We ran PET-OMat-S (machine-learned potential) on Au₂CsBr₃ [Cmcm] and found that its cell volume per atom is 36.7 Å³/atom.
When InSc₂YN₄ [Pmm2] (+0.8% equibiaxial strain in (001)) is calculated with SevenNet-0 (machine-learned potential), the cell volume per atom is 12.9 Å³/atom.